DFT results

formula	space group	case	method	remark	result
(100) face of bare copper	-	ordered monolayer of the phosphonic acid C6H6F9O3P (R-PO(OH)2 → RPO3H* + ½ H2, R = 1H,1H,2H,2H-perfluorohexyl), packing density 2.63 molecules/nm², 1 per supercell	rev-vdW-DF2	this kind of calculation missed its lab check	monolayer thickness (top atom of the uncoated surface to top atom of the molecules, excluding H) 9.0 Å
amorphous In-Ga-Zn-O (In:Ga:Zn = 5:1:6)	-	O atom (bonded to 1 In, 1 Ga and 2 Zn; 2.79 Å from the defect) at an O vacancy with one H 2.6 Å away (charge -1; as H on metal; the missing O was bonded to 2 In and 2 Zn; the metals nearest to the vacant site are In at 1.6 Å, In at 1.9 Å, Zn at 2.6 Å, Zn at 2.7 Å and Zn at 2.9 Å)	DFT-r2SCAN	not checked against measurements; a learned potential made the glass; it may ionize in a larger cell; metals trap two of the electrons, and in HSE06 such forms are almost never as stable as charge +1; without the cell's charged background, about 0.2 eV higher per unit of positive charge; with the core hole its sign may differ	initial-state O 1s binding energy relative to the average for oxygen in the defect-free film -0.19 eV; initial-state O 1s core-level binding energy shift relative to the same atom in the defect-free structure -0.03 eV
the reaction HI* + Cl* → HCl* + I* on Rh(111) precovered with 6.0 Cl per nm²	-	1.01 nm² cell	optB88-vdW//rev-vdW-DF2	the same calculation in rev-vdW-DF2 missed its lab check on clean surfaces' barriers; the barrier may be too low, as DFT didn't follow the whole path; DFT didn't follow the whole path	reaction barrier referenced to the separately adsorbed reactants 0.62 eV; transition-state energy relative to the separately adsorbed products 1.21 eV
rutile SnO₂	P4₂/mnm, tetragonal	point defect Ca_{Sn}, charge +1, spin 3/2, about Cs symmetry, nucleus: Sn with 6 O at 1.98 to 2.13 Å, 2.13 Å from the atom with the most spin	DFT-HSE06	the ground state is unsure; the isotropic part lacks core polarization	A(¹¹⁹Sn) principal value (smallest in magnitude) 38.5 MHz; principal ¹¹⁹Sn hyperfine coupling constant of intermediate magnitude 40.2 MHz; largest-magnitude principal value of the ¹¹⁹Sn hyperfine tensor 43.5 MHz
Si	-	Zn_{Si}-Oᵢ complex, total magnetic moment 1 μB for q = -1 and 0 μB for q = -2	DFT-HSE06	the pair isn't bound at some charges; one vibration describes it poorly; such barriers missed their lab check, and real ones can be far lower	classical electron trapping barrier from configuration-coordinate potential energy curves, defect charge -1 before capture 0.06 eV; activation barrier for capture of an electron at charge -1, Marcus model 0.02 eV; Marcus barrier for hole capture in charge state -2 0.33 eV
amorphous Al₂O₃ with fluorine, reconstructed	-	one impact of a neutral 50 eV Ar atom, 0° off-normal, 0 K slab, initial line of flight 0.41 Å from Al (z = 1.6 Å) and 1.94 Å from O (z = 0.8 Å), depth z positive into the slab from the outermost host atom	r2SCAN molecular dynamics	one trajectory, not a mean; a learned potential made the glass	projectile nearest-neighbour distance after 0.8 fs 3.30 Å; projectile nearest-neighbour distance after 5 fs 3.11 Å; projectile nearest-neighbour distance after 9.2 fs 2.57 Å; projectile nearest-neighbour distance after 13.4 fs 1.95 Å; projectile nearest-neighbour distance after 18.7 fs 1.38 Å; projectile nearest-neighbour distance after 19.6 fs 1.37 Å
amorphous In-Ga-Zn-O (In:Ga:Zn = 1:2:1)	-	Ga atom (bonded to 5 O; 3.90 Å from the defect) at an O vacancy (charge +2; the missing O was bonded to 1 In and 3 Ga; nearest metals In at 2.0 Å, Ga at 2.3 Å, Ga at 2.3 Å, Ga at 2.6 Å and Ga at 3.4 Å)	DFT-r2SCAN	such values missed their lab check; a learned potential made the glass; includes a lasting rearrangement of the glass	⁷¹Ga quadrupolar coupling constant C_Q 12.6 MHz; asymmetry parameter η of the electric field gradient tensor 0.88
an O dangling bond (backed by three Hf) near the interface of amorphous HfO2 on monolayer MoS2	-	1.4 Å into the amorphous HfO2 from interface 2, total charge 0, reaction: O-H → bare O + H on a nearby anion	r2SCAN+rVV10 + harmonic transition-state theory	one path at one site in one model; only H's modes are counted; no tunnelling; not checked against measurements	forward kinetic isotope effect, kH/kD, at 125 °C 3.4; forward kinetic isotope effect, kH/kD, at 400 °C 2.4; deuterium kinetic isotope effect (kH/kD) for the backward reaction at 125 °C 3.6; deuterium kinetic isotope effect (kH/kD) for the backward reaction at 400 °C 2.4